First-principles data

With Slack's formula on r2SCAN's elastic constants, we obtain for NbCoGe (F$\bar{4}$3m) a lattice thermal conductivity at 300 K from the Slack model of 43.8 W/(m·K). With Slack's formula on r2SCAN's elastic constants, we obtain for Sr$_{15}$LaAcHf$_{15}$O$_{48}$ (P1) a lattice thermal conductivity at 300 K from the Slack model of 3.7 W/(m·K). Calculations on Sc$_2$Zr$_2$GeS$_8$ (C2/m) with Slack's formula on r2SCAN's elastic constants yield a lattice thermal conductivity at 300 K from the Slack model of 5.8 W/(m·K). With Slack's formula on r2SCAN's elastic constants, we obtain for KCa2La2Fe2TiSbO12 (P-1) a lattice thermal conductivity at 300 K from the Slack model of 3.4 W/(m·K). With Slack's formula on r2SCAN's elastic constants, we obtain for Sn3VMo3SbO16 (P21/m) a lattice thermal conductivity at 300 K from the Slack model of 0.8 W/(m·K).